DFT results

Formula  Symmetry  System  Method  Remark  Result
bare Cu2O(111) surface  -  ordered monolayer of the amine C18H39N (R-NH2 → RNH2*, R = octadecyl)  BEEF-vdW on rev-vdW-DF2 geometries  this kind of calculation missed its lab check; a non-stoichiometric surface may be more stable; at one density or more, not every molecule is bonded to the surface; at one density or more, includes a rearrangement of the surface  preferred areal density based on per-molecule energy (3.23 versus 4.84) 3.23 molecules/nm²
reduced-density amorphous InGaZnO4 (ρ = 5.24 g cm⁻³)  -  O atom (bonded to 1 In and 2 Ga; 2.76 Å from the defect) at an O vacancy holding one H (charge -1; as H on metal; the missing O was bonded to 1 Ga and 2 Zn; nearest metals Zn at 1.3 Å, Zn at 1.6 Å, Ga at 1.7 Å, In at 3.1 Å and Zn at 3.5 Å)  r²SCAN  not checked against measurements; a learned potential made the glass; metals trap two of the electrons, and in HSE06 such forms are almost never as stable as charge +1; without the cell's charged background, about 0.2 eV higher per unit of positive charge; with the core hole its sign may differ  initial-state chemical shift of the O 1s binding energy from its mean in the defect-free film -0.63 eV; initial-state contribution to the O 1s binding energy shift, referenced to the same atom with no defect present -0.06 eV
Cu atom inserted into amorphous Hf2Si2O5N2  -  q = +1 e, Fermi level in mid-gap, arithmetic mean over the global-minimum sites of the cells  r²SCAN  not checked against measurements; a learned potential made the glass  incorporation energy with respect to bulk Cu 1.04 eV; E_sol vs. isolated Cu atom -2.85 eV
copper dialuminide  I4/mcm  one S atom captured by the Al monovacancy, S coordination: 4 Al + 2 Cu, incl. E_f of the Al vacancy, μ_S from S2(g), μ_Al from elemental Al  r²SCAN+rVV10 on rescaled r²SCAN geometries  not checked against measurements  E_sol (no ZPE) -0.29 eV; energy of dissolution (r2SCAN ZPVE included) -0.27 eV
O-transfer step from adsorbed CCHCHCCHO to the Rh(211) surface, CCHCHCCHO* → CHCCHCHC* + O*  -  -  RPBE//rev-vdW-DF2  not checked against measurements  ΔE_rxn (species adsorbed separately) -0.24 eV
isolated neutral S–Sc atom pair  -  pair energy minus the sum of the isolated-atom energies, lowest state found  scalar-relativistic Hartree-Fock  not checked against measurements  pair potential V(r) at r = 1 Å 80.19 eV; pair potential V(r) at r = 1.1 Å 52.55 eV; pair potential V(r) at r = 1.2 Å 35.34 eV; pair potential V(r) at r = 1.3 Å 23.91 eV; pair potential V(r) at r = 1.4 Å 15.65 eV; pair potential V(r) at r = 1.5 Å 9.588 eV
polar orthorhombic (Pca21) Hf0.5Zr0.5O2 with Gd on 6.25% of the cation sites and compensating vacancies on 1.56% of the O sites  -  (111) film at -1% biaxial strain, one quasi-random Hf15Zr15Gd2O63 cell  r²SCAN+rVV10  -  cell volume normalised by the number of cation sites 33.59 Å3; mean polar displacement of the anions from their fluorite sites 0.278 Å; mean in-plane stress (tensile positive) -3.6 GPa
α-gallium oxide  -  substitutional zirconium on the gallium site (ZrGa), defect charge +1, conc. 1E20 cm-3, w/o free-carrier scattering, directional avg.  r²SCAN + T-matrix and Boltzmann transport  this method missed its lab check on dopants that give free carriers; the defect's scattering is probably a little low  phonon thermal conductivity at 300 K with defect-induced force-constant changes but no mass difference 15.3 W m-1 K-1
one excess H2O in molecular or dissociated (2 OH) form in a-InGaZnO (In/Ga/Zn = 2/1/1)  -  at a site beside a void where it rests at charge 0 as two hydroxyls, with O bonded to In at 2.15 Å, In at 2.18 Å, In at 2.45 Å, and O bonded to Zn at 1.95 Å, In at 2.11 Å  HSE06 (relaxed in HSE06)  a learned potential made the glass; not checked against measurements, and a related check on crystals missed; one site in one model  E(2 OH) − E(intact molecule) -0.33 eV
(100) surface of δ-ZnCl2  -  ligand transfer Cl* + HCOOH → HCOO* + HCl, which hands HCOO to a top Zn atom (originally bonded to 4 Cl), 1.82 nm² slab cell  transition-state theory on r²SCAN+rVV10  this method missed its lab check on barriers; a lower path may exist  log10 of the rate of passing over the activation barrier in s⁻¹ per available site, gas reactant at 1 Torr, 150 °C -5.2; log10 of the rate of passing over the activation barrier in s⁻¹ per available site, gas reactant at 1 Torr, 250 °C -4.0; log10 of the rate of passing over the activation barrier in s⁻¹ per available site, gas reactant at 1 Torr, 350 °C -3.1; log10 k (k in s⁻¹) at 150 °C, starting from the adsorbed state 0.8; log10 k (k in s⁻¹) at 250 °C, starting from the adsorbed state 3.0; log10 k (k in s⁻¹) at 350 °C, starting from the adsorbed state 4.5
a-Si3N4 with 4.3 NH2/nm² and 4.3 NH/nm²  -  full inhibitor layer of isopropanol (bound by iPrOH → C3H7O* + H*, opening a bond of the surface), inhibitor coverage 1.7 nm⁻² (molecules), 1.16 nm² cell  optB88-vdW//r²SCAN+rVV10  r2SCAN+rVV10 missed its lab check on layers' densities and losses; one more molecule would fit; one patch of a glass that a learned potential made; sensitive to the site; the slab has a lower form; this layer may not form  mean reaction energy, ΔE_rxn, per molecule -1.73 eV; adsorption reaction energy of the weakest-bound molecule in the layer (negative = exothermic) -1.67 eV
ruthenium aluminide(211) slab  Pm-3m  -  optB88-vdW//rev-vdW-DF2  not checked against measurements  surface energy γ 2.61 J/m^2
IrH(PF3)4–purge–SiH4–purge–H2–purge sequence for thermal ALD of IrSi on the Si-terminated IrSi(011) substrate (lattice constants b < a < c)  -  doses: 10 Pa for 2 s then 100 Pa for 10 s then 100 Pa for 10 s, with 5 s purges  a mean-field microkinetic model on r²SCAN+rVV10//rev-vdW-DF2 (worse than guessing on published processes)  this model missed its lab check; growth from the precursor alone may be false; some by-products' volatility is assumed; saturation is unsure, as dense layers rebuild the surface; no growth of IrSi, with solid SiP favoured; that may be false, as this functional puts deposition too far uphill; not yet steady  net Ir loading per cycle at T = 200 °C 0.00 atoms/nm²; net Si loading per cycle at T = 200 °C 0.00 atoms/nm²
Ga DB backed by three N atoms near the interface of SiO2 with the polar faces of GaN  -  0.7 Å into the GaN from interface 1, the Ga face, (0001), of GaN against SiO2, total charge 0, reaction: Ga• + H2O → Ga-OH + H  r²SCAN  one path at one site in one model; the released atom ends up bonded, not free; the end is hardly a minimum; the end differs between HSE06 and r2SCAN; not checked against measurements  EFS relative to neutral DB + H2O(g) 0.19 eV
cyclic fragment cyclo[CH2CH2CHCHCH] on the Si-terminated PtSi(011) slab (cell axes b < a < c)  -  -  rev-vdW-DF2  this method missed its lab check  ΔE_form (ref. CH4(g) and H2(g)) 3.54 eV
excess oxygen atom in a-Ta4N  -  averaged over supercells, no ZPE correction  r²SCAN  not checked against measurements; for H in metallic glasses such barriers are mostly above the measured ones; a learned potential made the glass  energy barrier to permeation per permeating atom measured from gas-phase O2 (S = 1) -2.31 eV
an isolated pair of neutral H and Te atoms  -  lowest electronic state found, head-on collision, by centre-of-mass energy  scalar-relativistic PBE0  not checked against measurements  turning-point distance for a collision energy of 1 eV 1.195 Å; turning-point distance for a collision energy of 3 eV 1.125 Å; turning-point distance for a collision energy of 10 eV 0.978 Å; turning-point distance for a collision energy of 30 eV 0.781 Å; turning-point distance for a collision energy of 100 eV 0.539 Å; turning-point distance for a collision energy of 300 eV 0.3594 Å
oxidation of the Si–H bond in the silicon cluster model Si(SiH3)2F–H by HO2⁻ in aqueous solution  -  stepwise oxidative pathway, 1 M etchant, 3 added explicit waters  B3LYP-D4/C-PCM  this method missed its lab check  ΔG(lower → upper point) at T = 25 °C using the barrier-determining pair from ωB97M-V 46.3 kJ mol⁻¹
O3 adsorbed on bare α-quartz SiO2(0001), closed by siloxane bridges  -  coverage 0.70 per nm², intact  r²SCAN+rVV10  -  slab deformation energy 0.00 eV; adsorbate deformation energy 0.00 eV; interaction energy of the strained adsorbate and surface in the distortion/interaction analysis -0.24 eV; change in nonlocal dispersion energy on adsorption -0.12 eV; zero-point vibrational energy difference upon adsorption 0.03 eV; highest harmonic ν̃ of the adsorbate 1241 cm-1
HF2⁻-mediated Si–N bond breaking in the SiH(OH)2-NHSiH3 cluster model of silicon nitride in water  -  microsolvated by 3 extra waters, 1 mol/L etchant, associative route, not the most favorable path found  r²SCAN-D4/SMD//B3LYP-D4  this method missed its lab check; ωB97M-V's Si-N barriers are far below those from measured etch rates  Gibbs free energy barrier at 25 °C (largest rise from the reactants or any preceding minimum) 55.5 kJ mol⁻¹
silicon carbide  P6_3mc  4H polytype, pure shear stress on the (11-22) plane in the [11-2-3] direction  GGA-PBEsol  -  true (Cauchy) shear stress when sheared by 1.4% 2.47 GPa; true (Cauchy) shear stress when sheared by 3.5% 6.30 GPa; true (Cauchy) shear stress when sheared by 7% 12.9 GPa; true (Cauchy) shear stress when sheared by 10.5% 19.9 GPa; true (Cauchy) shear stress when sheared by 14% 26.9 GPa; true (Cauchy) shear stress when sheared by 17.5% 33.9 GPa
pristine Pt(111)  -  inhibitor layer of pyridine (bound by pyridine → C5H4N* + ½ H2), in-plane cell area 1.67 nm²  optB88-vdW//r²SCAN+rVV10  r2SCAN+rVV10 missed its lab check on layers' densities and losses  reaction energy per additional molecule on increasing the coverage from 3.6 to 4.2 nm⁻² -0.77 eV; reaction energy per additional molecule on increasing the coverage from 4.2 to 4.8 nm⁻² -0.10 eV
(Ru_MoV_S) pair in suspended monolayer 2H-MoS2  -  -  HSE  such sites, shapes and spins missed their lab check  minimum Ru–S distance for defect charge -1 2.29 Å; q_Bader(Ru), charge state -1 0.43 e
1L HfSe2 on 1L ZrSe2 in parallel orientation with AbC BcA registry  -  stacking listed bottom to top, anions in uppercase, layers strained to a common in-plane lattice constant  HSE06 on r²SCAN+rVV10 geometries  not checked against measurements  calculated band-gap energy 1.05 eV